First-principles data

Within HSE06, Sn substituting for In (next to 3 As and 1 P) in In4Ga2PAs5 (space group C2) (1 in 12) (remark: doubtful: it includes the strain energy of another functional's geometry) is found to have a ΔE$_{sub}$ of 1.12 eV.
The (001) surface plane of USb (space group Fm-3m, No. 225) (film thickness 9.1 Å) was studied in rMS-RPBEl, where its net magnetization equals 1.35 μB/atom.
The (10-10) surface plane of Sn$_{4}$CuAuCo$_{2}$ (space group P-3m1, No. 164) (film thickness 10.5 Å) was studied in EV93, where its work function φ equals 3.80 eV.
MgGeAs$_{2}$ (space group I-42d, No. 122) was studied in evGW@r2SCAN, where its calculated largest E$_{g}$ near the Fermi energy equals 1.458 eV and its calculated energy separation between the highest filled and lowest empty states equals 1.458 eV.